crystal & symmetry & system & theory & remark & result \\
\hline
KSi2P3 & #15 & H interstitial defect, under the most favorable growth conditions for the defect & r2SCAN with HSE06 band edges & - & formation energy in the +1 charge state with the Fermi level at the valence band maximum -0.25 eV; formation energy in the 0 charge state with the Fermi level at the valence band maximum 1.39 eV; formation energy in the -1 charge state with the Fermi level at the valence band maximum 3.14 eV \\
MgSnP2 & I-42d & Li on Mg's site, in the growth that favours it most & r2SCAN with HSE06 band edges & - & formation energy in the +1 charge state with the Fermi level at the valence band maximum 1.92 eV; formation energy in the 0 charge state with the Fermi level at the valence band maximum 1.72 eV; formation energy in the -1 charge state with the Fermi level at the valence band maximum 1.81 eV \\
PtP2S6 & #5 & Br-for-S substitution, 4c site (0.24, -0.0, 0.76), most favorable growth conditions for this defect & r2SCAN+rVV10 with HSE06 band edges & - & formation energy in the +1 charge state with the Fermi level at the valence band maximum 0.68 eV; formation energy in the 0 charge state with the Fermi level at the valence band maximum 1.64 eV; formation energy in the -1 charge state with the Fermi level at the valence band maximum 3.41 eV \\
Cu2SiTe3 & #9 & Cu interstitial, under the most favorable growth conditions for the defect & r2SCAN+rVV10 with HSE06 band edges & further charges may be stable & formation energy in the +1 charge state with the Fermi level at the valence band maximum 0.76 eV; formation energy in the 0 charge state with the Fermi level at the valence band maximum 1.52 eV; formation energy in the -1 charge state with the Fermi level at the valence band maximum 2.25 eV \\
2H-WS2 & P63/mmc & interstitial W, in the growth that favours it most & r2SCAN+rVV10 with HSE06 band edges & - & formation energy in the -2 charge state with the Fermi level at the valence band maximum 8.73 eV; formation energy in the -3 charge state with the Fermi level at the valence band maximum 10.47 eV; formation energy in the -4 charge state with the Fermi level at the valence band maximum 12.47 eV \\
MgZn2N2 & #164 & vacant Mg site, Δμ from equilibrium with the host's decomposition products & r2SCAN with HSE06 band edges & further charges may be stable & formation energy in the +2 charge state with the Fermi level at the valence band maximum 2.43 eV; formation energy in the 0 charge state with the Fermi level at the valence band maximum 2.37 eV; formation energy in the -1 charge state with the Fermi level at the valence band maximum 2.39 eV; formation energy in the -2 charge state with the Fermi level at the valence band maximum 2.44 eV \\
Heusler Ru2TiSn & Fm-3m & Sn vacancy, in the growth that favours it most & r2SCAN with HSE06 band edges & further charges may be stable & formation energy in the -4 charge state with the Fermi level at the valence band maximum 2.21 eV \\
NiAs-type MgTe & P63/mmc & interstitial Li, in the growth that favours it most & r2SCAN+rVV10 with HSE06 band edges & - & formation energy in the +1 charge state with the Fermi level at the valence band maximum -0.67 eV; formation energy in the 0 charge state with the Fermi level at the valence band maximum 0.82 eV \\
Mg2Cd3Se5 & #119 & Mg on the Cd site, 2a site, fractional coordinates 0, 0, 0, growth limit where the defect forms most readily & r2SCAN+rVV10 with HSE06 band edges & - & formation energy in the 0 charge state with the Fermi level at the valence band maximum 0.01 eV \\
Cu2HgSiSe3S & #8 & Al-for-Si substitution, under the most favorable growth conditions for the defect & r2SCAN with HSE06 band edges & - & formation energy in the 0 charge state with the Fermi level at the valence band maximum 1.03 eV; formation energy in the -1 charge state with the Fermi level at the valence band maximum 1.08 eV \\
stannite Cu2HgGeS4 & - & vacant Cu site, under the most favorable growth conditions for the defect & r2SCAN with HSE06 band edges & - & formation energy in the 0 charge state with the Fermi level at the valence band maximum 0.78 eV; formation energy in the -1 charge state with the Fermi level at the valence band maximum 0.82 eV \\
Cu2MgSiTeSe3 & #8 & vacant Se site, 2a site, fractional coordinates 0.89, 0, 0.74, growth limit where the defect forms most readily & r2SCAN with HSE06 band edges & further charges may be stable & formation energy in the +2 charge state with the Fermi level at the valence band maximum 1.46 eV; formation energy in the +1 charge state with the Fermi level at the valence band maximum 2.17 eV; formation energy in the 0 charge state with the Fermi level at the valence band maximum 2.09 eV \\
Lu6Ge4O17 & #13 & Zr-for-Lu substitution, 4g (0.33, 0.41, 0.69), in the defect's most favourable growth limit & r2SCAN with HSE06 band edges & - & formation energy in the +1 charge state with the Fermi level at the valence band maximum -2.80 eV; formation energy in the -1 charge state with the Fermi level at the valence band maximum 5.62 eV \\
Rb5LiO2Te & #123 & vacant Te site, under the most favorable growth conditions for the defect & r2SCAN+rVV10 with HSE06 band edges & further charges may be stable & formation energy in the +2 charge state with the Fermi level at the valence band maximum -1.78 eV; formation energy in the +1 charge state with the Fermi level at the valence band maximum -1.21 eV \\
HgCdS2 & #33 & vacant S site, 4a site, fractional coordinates 0.08, 0.62, 0.63, growth limit where the defect forms most readily & r2SCAN+rVV10 with HSE06 band edges & further charges may be stable & formation energy in the +2 charge state with the Fermi level at the valence band maximum -0.12 eV; formation energy in the 0 charge state with the Fermi level at the valence band maximum 1.25 eV \\
Cu2MgTiS4 & I-42m & S vacancy, in the growth that favours it most & r2SCAN with HSE06 band edges & - & formation energy in the +2 charge state with the Fermi level at the valence band maximum 1.86 eV; formation energy in the +1 charge state with the Fermi level at the valence band maximum 2.23 eV; formation energy in the 0 charge state with the Fermi level at the valence band maximum 3.70 eV; formation energy in the -1 charge state with the Fermi level at the valence band maximum 5.43 eV \\